Simulation summary

Compound	Symmetry	Case	Theory	Remark	Result
TaN	#189	Pd interstitial migration	PBEsol on r2SCAN geometries	not checked against measurements; may not be converged with the cell's size	highest saddle-point energy along the Pd diffusion path relative to bulk Pd 10.52 eV
Ta	#136	Mn interstitial migration	r²SCAN	not checked against measurements	highest saddle-point energy along the Mn diffusion path relative to bulk Mn 3.42 eV